Calculations on [CoCl2(H2O)4]+ (solvent: water) (oct., spin mult. 1) with ωB97M-V/SMD//B3LYP-D4 with no outer waters (remark: a closed shell was kept, though an open one is lower) yield a lowest Co–Cl bond order (Wiberg) of 0.47, a highest Wiberg bond index (WBI) between Co and Cl of 0.48 and a Co–OH2 Wiberg bond index of 0.34.